the reaction SiH2I2* → SiH2I* + I* on Si-terminated NiSi2(111) precovered with 6.1 I per nm², 1.15 nm² cell / rev-vdW-DF2 (remark: this method missed its lab check on clean surfaces' barriers) / activation barrier relative to the adsorbed reactant: 0.73 eV / reverse Ea relative to isolated adsorbed products: 0.70 eV / transition-state energy relative to the gas-phase reactant: 0.22 eV
the reaction Co(iPr-amd)2* → Co(iPr-amd)* + iPr-amd* on Co/Si-terminated CoSi(100) precovered with 14.1 Si per nm², 1.56 nm² cell, iPr-amd: N,N'-diisopropylacetamidinate / r2SCAN+rVV10//rev-vdW-DF2 (remark: the same calculation in rev-vdW-DF2 missed its lab check on clean surfaces' barriers; the barrier may be far too high, as the path may not begin at the reactant's lowest pose; the energy of spin polarization is rev-vdW-DF2's; the path may rise further; only an estimate, as no saddle converged; the slab's lower magnetic state isn't used; may be off by tenths of an eV, from the treatment of spin; may be bound too weakly, as this method favours another spin) / activation barrier relative to the adsorbed reactant: 0.76 eV
reaction ScCp2Cl* → ScCpCl* + (Cp)* on Al/Sc-terminated Al3Sc(111) precovered with 5.4 C2H5 per nm², 2.03 nm² of surface per periodic cell / r2SCAN+rVV10//rev-vdW-DF2 (remark: the same calculation in rev-vdW-DF2 missed its lab check on clean surfaces' barriers; the layer rearranges into a higher form than its reference, and a lower one may exist; DFT didn't follow the whole path) / activation barrier relative to the adsorbed reactant: 2.97 eV / transition-state energy relative to the gas-phase reactant: 2.20 eV
conversion of adsorbed Ti(N(CH3)2)2(NH3)Cl2 into adsorbed Ti(N(CH3)2)2(NH2)Cl2 plus adsorbed H on the (100) surface of TiN terminated by both N and Ti / optB88-vdW//rev-vdW-DF2 (remark: the same calculation in rev-vdW-DF2 missed its lab check) / activation barrier relative to the adsorbed reactant: 1.38 eV
decomposition of surface-bound CO to atomic C and O on the aluminum-terminated (10-11) facet of Ni2Al3 / optB88-vdW//rev-vdW-DF2 (remark: the same calculation in rev-vdW-DF2 missed its lab check) / activation barrier relative to the adsorbed reactant: 0.45 eV / transition-state energy relative to the gas-phase reactant: -0.98 eV
HCHO* dissociation to CH2* + O* on Cl/Ir(111) with 7.8 Cl atoms/nm², 1.03 nm² of surface per periodic cell / optB88-vdW//rev-vdW-DF2 (remark: the same calculation in rev-vdW-DF2 missed its lab check on clean surfaces' barriers; the layer rearranges into a higher form than its reference, and a lower one may exist; an adsorbed state may be short-lived; the barrier may be too high, as the path starts above the reactants' lowest state; the search may have missed a lower arrangement of the layer; a lower path, on which other bonds change too, may exist) / activation barrier relative to the adsorbed reactant: 2.21 eV
elementary step HCOOH* → HCO* + OH* over Ru(0001) in the presence of 2.0 preadsorbed CH2CHCHCH2 species per nm², 1.02 nm² of surface per periodic cell / optB88-vdW//rev-vdW-DF2 (remark: the same calculation in rev-vdW-DF2 missed its lab check on clean surfaces' barriers) / activation barrier relative to the adsorbed reactant: 0.34 eV / ΔEa,app (covered − clean), with gas-phase reference states: 0.00 eV
reaction Hf(CpH)(NH2)CpCl* → Hf(CpH)(NH2)(Cp)* + Cl* on Hf/N-terminated HfN(100) / r2SCAN+rVV10//rev-vdW-DF2 (remark: the same calculation in rev-vdW-DF2 missed its lab check) / activation barrier relative to the adsorbed reactant: 0.33 eV
bond scission RhCl(CO)2* → RhCl(CO)* + CO* on Si-terminated MnP-structure RhSi(011) (b < a < c) bearing 12.6 Si per nm², 1.58 nm² of surface per periodic cell / r2SCAN+rVV10//rev-vdW-DF2 (remark: the same calculation in rev-vdW-DF2 missed its lab check on clean surfaces' barriers; the surface itself rearranges; an adsorbed state may be short-lived; it may split as it lands; the search may have missed a lower arrangement of the layer; only an estimate, as no saddle converged) / activation barrier relative to the adsorbed reactant: 1.30 eV
scission of surface-bound CHCHCCHCHCHCC into surface-bound CHCCHCHCHCC and CH on Rh(100) / r2SCAN+rVV10//rev-vdW-DF2 (remark: the same calculation in rev-vdW-DF2 missed its lab check) / activation barrier relative to the adsorbed reactant: 1.20 eV
B–F bond scission of BF* to B* + F* over Pt(111) / r2SCAN+rVV10//rev-vdW-DF2 (remark: the same calculation in rev-vdW-DF2 missed its lab check) / activation barrier relative to the adsorbed reactant: 2.99 eV
SiH3CH3* → SiH2CH3* + H* on the Si/Ti-terminated C54-TiSi2(131) surface (lattice parameters a < b < c) / r2SCAN+rVV10//rev-vdW-DF2 (remark: the same calculation in rev-vdW-DF2 missed its lab check) / activation barrier relative to the adsorbed reactant: 0.05 eV / transition-state energy relative to the gas-phase reactant: -1.19 eV
reaction Ru(C6H6)(chd)* → Ru(cyclo[CCHCHCHCHCH])(chd)* + H* on Al-terminated RuAl(100) precovered with 14.9 Al per nm², 1.61 nm² cell, chd: 1,3-cyclohexadiene / r2SCAN+rVV10//rev-vdW-DF2 (remark: the same calculation in rev-vdW-DF2 missed its lab check on clean surfaces' barriers; the layer is metastable) / activation barrier relative to the adsorbed reactant: 1.05 eV / transition-state energy relative to the gas-phase reactant: 0.24 eV
reaction Al(dmap)(CH3)2* → Al(CH3)2* + dmap* on Al/Cu-terminated η2-CuAl(001) (axes b < c < a), dmap: 1-dimethylamino-2-propoxide / r2SCAN+rVV10//rev-vdW-DF2 (remark: the same calculation in rev-vdW-DF2 missed its lab check; the barrier may be too low, as DFT didn't follow the whole path) / activation barrier relative to the adsorbed reactant: 1.21 eV / transition-state energy relative to the gas-phase reactant: -0.94 eV
reaction TiCl4* → TiCl3* + Cl* on Al-terminated γ-TiAl(110) precovered with 8.8 H per nm², 1.37 nm² of surface per periodic cell / optB88-vdW//rev-vdW-DF2 (remark: the same calculation in rev-vdW-DF2 missed its lab check on clean surfaces' barriers) / activation barrier relative to the adsorbed reactant: 0.48 eV / transition-state energy relative to the gas-phase reactant: -2.08 eV / ΔEa,app (covered − clean), with gas-phase reference states: -0.15 eV
the reaction CHC* → C2* + H* on Al-terminated D023-ZrAl3(110) / optB88-vdW//rev-vdW-DF2 (remark: the same calculation in rev-vdW-DF2 missed its lab check) / activation barrier relative to the adsorbed reactant: 0.86 eV
reaction Mo((CH3)3CN)2(N(CH3)2)2* → Mo((CH3)3CN)2(CH3NCH2)(N(CH3)2)* + H* on Mo(321) precovered with 7.8 H per nm², 1.67 nm² of surface per periodic cell / r2SCAN+rVV10//rev-vdW-DF2 (remark: the same calculation in rev-vdW-DF2 missed its lab check on clean surfaces' barriers) / activation barrier relative to the adsorbed reactant: 0.72 eV / transition-state energy relative to the gas-phase reactant: -4.01 eV
SiCl2F2_ads → SiClF2_ads + Cl_ads on silicon-terminated Mo5Si3(110) / rev-vdW-DF2 (remark: this method missed its lab check) / activation barrier relative to the adsorbed reactant: 0.49 eV / transition-state energy relative to the gas-phase reactant: 0.15 eV
dissociation of MoOCl* into MoO* and Cl* on the Si-terminated Mo3Si(110) surface precovered with 14.8 Si atoms/nm², 1.35 nm² of surface per periodic cell / RPBE//rev-vdW-DF2 (remark: an adsorbed state may be short-lived; the layer has a lower arrangement that the search missed; the surface itself rearranges) / activation barrier relative to the adsorbed reactant: 0.39 eV
the reaction SiI2N(CH3)2* → N(CH3)2* + SiI2* on Mo/Si-terminated tetragonal MoSi2(110) / RPBE//rev-vdW-DF2 (remark: an adsorbate has partly split; the barrier may be far too high, as the path may not begin at the reactant's lowest pose) / activation barrier relative to the adsorbed reactant: 1.52 eV
splitting of surface-bound AlI3 into surface-bound AlI2 and I on the Al/Co-terminated (110) face of CoAl already carrying 3.3 CH2CHCH2 adsorbates per square nanometer, 0.91 nm² of surface per periodic cell / rev-vdW-DF2 (remark: this method missed its lab check on clean surfaces' barriers; the barrier may be too high, as the path starts above the reactants' lowest state; the saddle has no imaginary mode on a rigid slab) / activation barrier relative to the adsorbed reactant: 1.33 eV / transition-state energy relative to the gas-phase reactant: -0.70 eV / ΔEa,app (covered − clean), with gas-phase reference states: 2.73 eV
HfSi(210) surface reaction SiH3Br* → SiH3* + Br* (Si-terminated slab, cell edges b < c < a) / rev-vdW-DF2 (remark: this method missed its lab check; it probably has a faster way to split) / activation barrier relative to the adsorbed reactant: 0.45 eV / transition-state energy relative to the gas-phase reactant: -1.32 eV
adsorbed SiH3Cl → adsorbed SiH2Cl + adsorbed H on Ni/Si-terminated NiSi(111) bearing 1.9 acac ligands per nm², 1.54 nm² cell, acac: acetylacetonate / rev-vdW-DF2 (remark: this method missed its lab check on clean surfaces' barriers; getting through the layer probably has a higher barrier) / activation barrier relative to the adsorbed reactant: 0.08 eV / reverse Ea relative to isolated adsorbed products: 1.00 eV / transition-state energy relative to the gas-phase reactant: -0.38 eV
elementary step CH3CH* → CH3* + CH* over Al/Cu-terminated CuAl2(101) (θ phase) / optB88-vdW//rev-vdW-DF2 (remark: the same calculation in rev-vdW-DF2 missed its lab check; the surface itself rearranges) / activation barrier relative to the adsorbed reactant: 1.57 eV